Calculations on Mg3CdO4 [#215] with r2SCAN+rVV10 yield a mean atomic volume of 13 Å³/atom. Calculations on Ta2NbC2 (01-15) [#166] (slab: large) with RPBE yield a DFT (RPBE) adsorption energy for H* of -1.02 eV.